formula & symmetry & system & method & remark & result \\
\hline
BaTl$_2$Te$_4$ (barium thallium telluride) & P4/nbm & - & DFT (r2SCAN) & - & lowest zone-center optical phonon frequency (negative if imaginary) 27.63 1/cm \\
intermetallic TiCrMo & Imma & - & DFT (LDA) & - & density of electronic states g(E) within roughly 0.2 eV on either side of the Fermi level 0.616 states/eV per atom \\
AlB$_7$N$_8$ & P3m1 & -0.5% biaxial strain in the (0001) plane & PET-OMat-S (machine-learned potential) & - & direction-averaged lattice contribution to the thermal conductivity at 300 K 248.7 W/m·K; κ$_{lat}$ ⊥ c at 300 K 325.4 W/m·K; c-axis κ$_{lat}$ at 300 K 95.43 W/m·K; direction-averaged lattice contribution to the thermal conductivity at 300 K with every element isotopically pure 327.9 W/m·K \\
HfSnS$_3$Te & P3m1 & - & rVV10 & - & cell volume per atom 25.7 Å3/atom \\
ordered LuTa$_{0.5}$Nb$_{0.5}$O$_4$ & P2 & - & r²SCAN+D3(BJ) & - & orientationally averaged effective hole mass (harmonic average) 1.778 m_0; max. Γ phonon freq. (computed cell) 819.4 1/cm; energy of mixing ΔE$_{mix}$ (reference states: LuTaO$_4$ and LuNbO$_4$, both in space group P2/c) 0.438 meV per atom \\
L12 Pt3Sn & Pm-3m & - & DFT (r2SCAN) & - & density of electronic states g(E) within roughly 0.4 eV on either side of the Fermi level 0.316 states/eV per atom; max. Γ phonon freq. (computed cell) 178.4 1/cm \\
barium aluminum tantalate & Fm$\bar{3}$m & - & DFT-PBEsol & - & cell volume per atom 12.6 Å3/atom \\
intermetallic TiCoIrSn & I$\bar{4}$m2 & - & RPA@r²SCAN & - & ΔH$_f$ -0.48 eV per atom \\
ordered Cs$_{0.5}$Na$_{0.5}$H$_2$N & Pm & - & DFT (r2SCAN) & - & lowest zone-center optical phonon frequency (negative if imaginary) -312.0 1/cm; one-third of the trace of the high-frequency dielectric tensor 2.464; zero-frequency electronic refractive index (directional average) 1.570 \\
Ge$_3$C & P$\bar{3}$m1 & on the lattice of Si3C & DFT-PBEsol & - & lowest zone-center optical phonon frequency (negative if imaginary) -36.59 1/cm \\
Hg6Se4TeS & Cm & - & vdW-DF2 & doubtful: it includes the strain energy of another functional's geometry & ΔH$_f$ 0.08 eV per atom \\
ilmenite-type nickel titanium oxide & - & - & DFT (r2SCAN) & not the ground state & lowest zone-center optical phonon frequency (negative if imaginary) 194.9 1/cm \\